Calculated properties

Q: What does LAK with a full core hole on r2SCAN geometries give for an O atom (neighbours Ga at 1.79 Å (which has 4 O), Ga at 1.86 Å (5 O), Ga at 1.95 Å (5 O)) in amorphous Ga2O3 (defect-free, melt-quenched sample 8, broadened by 1 eV, energy scale aligned to the experimental peak of ZnO) (remark: such values missed their lab check; a learned potential made the glass)?
A: The X-ray absorption onset E_onset at the O K edge (0.25 Mb criterion) is 532.87 eV, the center of mass of the O K-edge XAS spectrum between 528 and 548 eV is 538.98 eV, the position of the 1st of 3 absorption peaks at the O K edge is 534.5 eV, the energy of the 2nd of 3 peaks in the O K-edge XANES is 536.2 eV and the position of the 3rd of 3 oxygen K-edge X-ray absorption peaks is 540.5 eV.

Task: estimate the r2SCAN with semicore states result for an O atom (bonded to 1 In, 2 Ga and 1 Zn at 1.88 to 2.23 Å) in a-InGaZnO (In:Ga:Zn = 1:3:6) (non-defective cell, melt-quench realization 6) (remark: such values missed their lab check; a learned potential made the glass).
Answer: ¹⁷O QCC (C_Q) -1.63 MHz

Q: What does ωB97M-V//ωB97X-D3(BJ) give for the gas-phase ion-pair formation e⁻ + MnCp(CO)(CNMe) → Mn(CO)(CNMe)⁺ + Cp⁻ + e⁻ (CNMe: methyl isocyanide) (remark: not checked against measurements; a ground state's spin is unsure)?
A: The thermochemical threshold Eth(0 K) is 6.99 eV.

Q: What does r2SCAN+rVV10//rev-vdW-DF2 give for the formation of Rh(CO)2* and Cl* from RhCl(CO)2* on the Al/Rh-terminated RhAl(110) slab at an initial coverage of 15.8 Rh* per nm² (cell cross-section 1.01 nm^2) (remark: the same calculation in rev-vdW-DF2 missed its lab check on clean surfaces' barriers; the surface itself rearranges)?
A: The intrinsic activation energy of the surface step, from the adsorbed reactant is 0.04 eV.

Task: estimate the ωB97M-V//r2SCAN+rVV10 result for the ligand transfer F* + GaCl3 → Cl* + GaFCl2, which hands Cl to a top Si atom (originally bonded to 3 O and 1 F) on amorphous SiO2 (4.1 F nm⁻²) (1.45 nm^2 surface supercell) (remark: not checked against measurements; one patch of a glass that a learned potential made; the surface is metastable, as it has a lower form).
Answer: reactant adsorption energy before reaction (negative means binding) -0.71 eV, overall reaction energy, separated reactants to separated products 0.91 eV, energy of the adsorbed product state with respect to the separated reactants -0.11 eV and E_des(product) 1.02 eV

Q: What does DFT-r2SCAN give for interfacial W in the Cu(111)/Ti-TiN(111) coincidence interface (Ti-terminated TiN) (energetically preferred site, 0.66 nm² of interface per solute atom, 4:3 surface cells matched at 30°, mismatch strain of -2.4% and -2.4% taken up by TiN) (remark: an idealized interface, with no sites tried inside the TiN)?
A: The distance between the tungsten solute and its closest titanium neighbor is 2.48 Å, the distance between the tungsten solute and its closest copper neighbor is 2.50 Å, the Bader charge of the W solute is -0.03 e, the Hirshfeld magnetic moment of the W solute is 0.00 μ_B and the Voronoi polyhedral volume of the W solute atom is 13.1 Å^3.

Task: estimate the HSE06-D3(BJ)//r2SCAN+rVV10 result for the reaction Co(acac)* + Cl* + Hacac(g) → Co(acac)2* + HCl(g) at the added Co atom (originally bonded to 4 Cl) on CoCl2(10-14) with one added CoCl2 unit (1.49 nm^2 surface supercell) (remark: not checked against measurements).
Answer: reaction energy of the ligand's uptake 0.12 eV

Q: What does HSE06 on r2SCAN geometries give for an O atom (bonded to 3 In and 1 Zn; 3.12 Å from the defect) at interstitial H (charge -1; as H on metal; nearest metals Zn at 1.7 Å, In at 1.9 Å, Zn at 2.5 Å, Ga at 2.9 Å and In at 3.2 Å) in a-InGaZnO (In:Ga:Zn = 5:1:3) (remark: such values missed their lab check; a learned potential made the glass; usually not the lowest form at this charge)?
A: The ¹⁷O QCC (C_Q) is 2.76 MHz.